First-principles data

gas-phase dissociation HfCpMe → HfCp + CH3 by r2SCAN-D4//ωB97X-D3(BJ) (remark: not checked against measurements) -> ΔE$_{diss}$(0 K) 3.00 eV